DFT results

When Zn2SnSiAs4 (space group #82) is calculated with r2SCAN+rVV10, the shear modulus is 41 GPa and the Young's modulus E is 103 GPa.
We ran RPBE on the (010) surface of Sc4HfN5 (space group Immm) and found that its adsorption energy of intact N2 (RPBE) is -0.09 eV.
When the (001) surface of Mg4NiPb (space group #125) is calculated with the study of adsorption in HSE06 (starting from r2SCAN's structures), the HSE06 ΔE_ads(Cl) is -1.68 eV, the HSE06 adsorption energy of OH is -1.41 eV and the HSE06 adsorption energy difference E_ads(Cl) − E_ads(OH) is -0.265 eV.
We ran r2SCAN+rVV10 on CoCd4Zn3Sn8Sb16 (space group #82) (remark: the magnetic order is undecided) and found that its magnetic moment is 0.1 μ_B/atom.